NaLuAg8Sb4 (space group C2/m)
functional: PET-OMAD-S (machine-learned potential)
shear modulus (Hill average): 14.84 GPa
Young's modulus (Hill average): 41.40 GPa

GaAl5P3As3 (space group #156)
functional: GFN1-xTB (tight binding)
shear modulus (Hill average): 32.98 GPa
Young's modulus (Hill average): 85.05 GPa
elastic constant C11: 119.5 GPa
elastic constant C12: 45.65 GPa
elastic constant C13: 37.11 GPa
elastic constant C33: 127.6 GPa